DFT results

complex of one oxygen vacancy and added NH near the boundary between an amorphous SiO₂ film and the underlying amorphous InGaZnO₄ (atomistic model 2), depth in a-InGaZnO₄ = 3.2 Å, relative to interface 1 by HISS (remark: one site in one model; shallow levels aren't counted; the passivant doesn't stay bonded at the defect; includes a wider rearrangement of the stack) → equilibrium trap charge state with EF at Ev of a-InGaZnO₄ 2 e, thermodynamically stable charge state for EF at the a-InGaZnO₄ CBM 0.00 e